Calculated properties

Compound & System & Theory & Remark & Vacuum level shift relative to the unmodified surface, referenced to the electrostatic potential deep in the slab [eV] \\
\hline
Si(111), with one H on each top Si atom, after replacing 2.6 H per nm² by Br & 1.15 nm² cell & RPBE//r2SCAN+rVV10 & r2SCAN+rVV10 missed its lab check on level shifts & 0.47 \\
HF/hydroxylated β-Ga2O3(010) (HF coverage 0.7 nm⁻², initial terminal OH 5.8 nm⁻², initial bridging OH 5.8 nm⁻²) & in-plane supercell area: 1.37 nm2 & HSE06//r2SCAN+rVV10 & - & 0.24 \\
Si3N4(0001) (β phase, starting termination 6.0 F/nm² and 6.0 NH/nm², then N → 3 F at 1.3 sites/nm²) & in-plane supercell area: 1.50 nm2 & rev-vdW-DF2//r2SCAN+rVV10 & a rebuilt layer, which a real surface needn't reach & 0.40 \\
fluorine-modified amorphous HfO2 in which 0.8 out of 6.7 OH per nm² have been substituted by F & in-plane supercell area: 1.20 nm2 & rev-vdW-DF2//r2SCAN+rVV10 & one patch of a glass that a learned potential made & 0.29 \\
clean C(100)-(2×1) surface of diamond, with symmetric dimers, after uptake of 4.0 F atoms/nm² & in-plane supercell area: 1.01 nm2 & r2SCAN+rVV10 & r2SCAN+rVV10's magnetism here may be an artefact; this method missed its lab check on level shifts & 0.54 \\
initially bare bixbyite In2O3(111), after replacing 10.1 O per nm² by S & in-plane supercell area: 1.78 nm2 & r2SCAN+rVV10 & a rebuilt layer, which a real surface needn't reach & 1.18 \\
Si0.5Ge0.5(100)-(2×1), with one H on each dimer atom, after replacing 3.3 H per nm² by F & in-plane supercell area: 1.23 nm2 & rev-vdW-DF2//r2SCAN+rVV10 & one random arrangement of the alloy; r2SCAN+rVV10 missed its lab check on level shifts & 0.67 \\
MgO(111) (fluorinated, initial bridging F: 13.1 nm⁻², O replaced: 2.2 nm⁻², 2 F added per O removed) & in-plane supercell area: 0.92 nm2 & r2SCAN+rVV10 & a rebuilt layer, which a real surface needn't reach & -1.41 \\
surface obtained by adsorbing 2.6 HCl per nm² on the bare (101) face of anatase TiO2 & in-plane supercell area: 1.16 nm2 & rev-vdW-DF2//r2SCAN+rVV10 & - & 0.51 \\
initially bare wurtzite ZnO(10-10), after adsorbing 1.5 HBr per nm² & 1.34 nm² cell & HSE06//r2SCAN+rVV10 & - & 0.24 \\
rearranged model of OH-containing a-InGaZnO4 with HF adsorbed at an areal density of 0.9 nm⁻² & in-plane supercell area: 1.16 nm2 & RPBE//r2SCAN+rVV10 & one patch of a glass that a learned potential made & 0.12 \\
hydroxylated rutile SnO2(110), with 4.7 terminal OH and 4.7 bridging OH per nm², after adsorbing 6.2 HCl per nm² & 1.29 nm² cell & HSE06//r2SCAN+rVV10 & sensitive to the slab's thickness & 1.19 \\
initially bare AlN(10-10), after adsorbing 4.3 Cl per nm² & 0.93 nm² cell & r2SCAN+rVV10 & a rebuilt layer, which a real surface needn't reach & 1.64 \\
hydroxylated (0001) surface of α-Al2O3 (15.3 bridging OH per nm²) after OH-to-F exchange of 15.3 per nm² & in-plane supercell area: 1.37 nm2 & rev-vdW-DF2//r2SCAN+rVV10 & - & 3.32 \\
4H-SiC(0001), with one H on each top Si atom, after replacing 12.2 H per nm² by F & in-plane supercell area: 0.98 nm2 & RPBE//r2SCAN+rVV10 & a rebuilt layer, which a real surface needn't reach; on the hexagonally stacked one of this polytype's two terraces; r2SCAN+rVV10 missed its lab check on level shifts & 2.11 \\
monolayer MoS2, after replacing 11.5 S per nm² by Cl & 1.40 nm² cell & RPBE//r2SCAN+rVV10 & - & -1.17 \\